r²SCAN+U run on Sr2CoInO5 [#36] finished: mean Bader basin volume (Sr) = 15.7 Å³, mean Bader basin volume (Co) = 9.0 Å³, mean Bader basin volume (In) = 12.1 Å³, mean Bader basin volume (O) = 13.9 Å³
DFT-r2SCAN run on BaCaAu2Zn2 [#164] finished: mean Bader basin volume (Ba) = 28.9 Å³, mean Bader basin volume (Ca) = 13.4 Å³, mean Bader basin volume (Au) = 32.3 Å³, mean Bader basin volume (Zn) = 20.4 Å³
r²SCAN+rVV10 run on Pb2MgCl6 [#136] finished: mean Bader basin volume (Pb) = 24.4 Å³, mean Bader basin volume (Mg) = 5.6 Å³, mean Bader basin volume (Cl) = 33.8 Å³
r²SCAN+rVV10 run on BaSrMgAsP [Cmc21] finished: mean Bader basin volume (Ba) = 30.5 Å³, mean Bader basin volume (Sr) = 19.9 Å³, mean Bader basin volume (Mg) = 7.3 Å³, mean Bader basin volume (As) = 43.5 Å³, mean Bader basin volume (P) = 45.2 Å³
r²SCAN+U run on Bi2NiSbO8 [#65] finished: mean Bader basin volume (Bi) = 13.7 Å³, mean Bader basin volume (Ni) = 9.6 Å³, mean Bader basin volume (Sb) = 9.4 Å³, mean Bader basin volume (O) = 13.3 Å³
DFT-r2SCAN run on GeF3 [R-3] finished: mean Bader basin volume (Ge) = 9.9 Å³, mean Bader basin volume (F) = 14.8 Å³
r²SCAN+rVV10 run on BaSrRhCu [R3m] finished: mean Bader basin volume (Ba) = 40.0 Å³, mean Bader basin volume (Sr) = 38.8 Å³, mean Bader basin volume (Rh) = 29.9 Å³, mean Bader basin volume (Cu) = 20.8 Å³
DFT-r2SCAN run on NiCu4 [#166] finished: mean Bader basin volume (Ni) = 11.2 Å³, mean Bader basin volume (Cu) = 11.2 Å³
DFT-r2SCAN run on Ba7Ru4O15Br2 [#166] finished: mean Bader basin volume (Ba) = 23.9 Å³, mean Bader basin volume (Ru) = 10.2 Å³, mean Bader basin volume (O) = 13.3 Å³, mean Bader basin volume (Br) = 43.6 Å³
r²SCAN+rVV10 run on C3H7NO2 [P212121] finished: mean Bader basin volume (C) = 7.5 Å³, mean Bader basin volume (H) = 4.9 Å³, mean Bader basin volume (O) = 17.7 Å³, mean Bader basin volume (N) = 10.5 Å³
r²SCAN+rVV10 run on La3CAs [#63] finished: mean Bader basin volume (La) = 25.0 Å³, mean Bader basin volume (C) = 19.4 Å³, mean Bader basin volume (As) = 32.5 Å³
r²SCAN+rVV10 run on SnAsSe4 [#12] finished: mean Bader basin volume (Sn) = 16.3 Å³, mean Bader basin volume (As) = 16.3 Å³, mean Bader basin volume (Se) = 28.9 Å³
DFT-r2SCAN run on RbTl2RuF8 [#10] finished: mean Bader basin volume (Rb) = 27.2 Å³, mean Bader basin volume (Tl) = 32.7 Å³, mean Bader basin volume (Ru) = 9.4 Å³, mean Bader basin volume (F) = 16.1 Å³
DFT-r2SCAN run on WCrRh6 [#123] finished: mean Bader basin volume (W) = 12.9 Å³, mean Bader basin volume (Cr) = 9.8 Å³, mean Bader basin volume (Rh) = 14.7 Å³
DFT-r2SCAN run on YRh2Ga [#225] finished: mean Bader basin volume (Y) = 12.7 Å³, mean Bader basin volume (Rh) = 19.4 Å³, mean Bader basin volume (Ga) = 14.3 Å³
DFT-r2SCAN run on BaPd5Ga3 [#63] finished: mean Bader basin volume (Ba) = 26.7 Å³, mean Bader basin volume (Pd) = 19.8 Å³, mean Bader basin volume (Ga) = 14.9 Å³
DFT-r2SCAN run on TaNb2O6 [#136] finished: mean Bader basin volume (Ta) = 9.1 Å³, mean Bader basin volume (Nb) = 10.7 Å³, mean Bader basin volume (O) = 12.7 Å³
DFT-r2SCAN run on ScZr3Mn8 [#8] finished: mean Bader basin volume (Sc) = 11.7 Å³, mean Bader basin volume (Zr) = 16.5 Å³, mean Bader basin volume (Mn) = 17.4 Å³
DFT-r2SCAN run on Mo2Rh9Cu [#123] finished: mean Bader basin volume (Mo) = 12.3 Å³, mean Bader basin volume (Rh) = 14.5 Å³, mean Bader basin volume (Cu) = 10.9 Å³
DFT-r2SCAN run on Ti5RhZn4 [#123] finished: mean Bader basin volume (Ti) = 11.5 Å³, mean Bader basin volume (Rh) = 21.0 Å³, mean Bader basin volume (Zn) = 18.2 Å³
DFT-r2SCAN run on BaAg(SO4)2 [#12] finished: mean Bader basin volume (Ag) = 15.8 Å³, mean Bader basin volume (Ba) = 25.4 Å³, mean Bader basin volume (S) = 3.7 Å³, mean Bader basin volume (O) = 15.9 Å³
DFT-r2SCAN run on LaScPt2 [#38] finished: mean Bader basin volume (La) = 20.0 Å³, mean Bader basin volume (Sc) = 11.9 Å³, mean Bader basin volume (Pt) = 28.0 Å³
DFT-r2SCAN run on RbRu2(P2O7)2 [#2] finished: mean Bader basin volume (Rb) = 23.9 Å³, mean Bader basin volume (Ru) = 11.4 Å³, mean Bader basin volume (P) = 2.8 Å³, mean Bader basin volume (O) = 14.7 Å³
DFT-r2SCAN run on Mg3RhGa [#63] finished: mean Bader basin volume (Mg) = 7.0 Å³, mean Bader basin volume (Rh) = 40.4 Å³, mean Bader basin volume (Ga) = 28.2 Å³
DFT-r2SCAN run on magnesium thiogallate [#121] finished: mean Bader basin volume (Mg) = 6.4 Å³, mean Bader basin volume (Ga) = 12.5 Å³, mean Bader basin volume (S) = 30.6 Å³
DFT-r2SCAN run on SrCa2Mg [#99] finished: mean Bader basin volume (Sr) = 29.1 Å³, mean Bader basin volume (Ca) = 37.4 Å³, mean Bader basin volume (Mg) = 57.7 Å³
r²SCAN+U run on Ca2MnIrO6 [C2/m] finished: mean Bader basin volume (Ca) = 11.3 Å³, mean Bader basin volume (Mn) = 7.0 Å³, mean Bader basin volume (Ir) = 11.5 Å³, mean Bader basin volume (O) = 11.7 Å³
DFT-r2SCAN run on Sc2CoInC [#123] finished: mean Bader basin volume (Sc) = 11.0 Å³, mean Bader basin volume (Co) = 15.6 Å³, mean Bader basin volume (In) = 29.4 Å³, mean Bader basin volume (C) = 13.8 Å³
DFT-r2SCAN run on Fe4Rh5In [#123] finished: mean Bader basin volume (Fe) = 10.3 Å³, mean Bader basin volume (Rh) = 16.8 Å³, mean Bader basin volume (In) = 15.5 Å³
DFT-r2SCAN run on dysprosium(III) selenide [#62] finished: mean Bader basin volume (Dy) = 16.3 Å³, mean Bader basin volume (Se) = 29.8 Å³
DFT-r2SCAN run on CaCoRuB2 [I-4m2] finished: mean Bader basin volume (Ca) = 13.7 Å³, mean Bader basin volume (Co) = 13.1 Å³, mean Bader basin volume (Ru) = 18.3 Å³, mean Bader basin volume (B) = 12.5 Å³
DFT-r2SCAN run on YZn [#63] finished: mean Bader basin volume (Y) = 19.0 Å³, mean Bader basin volume (Zn) = 27.9 Å³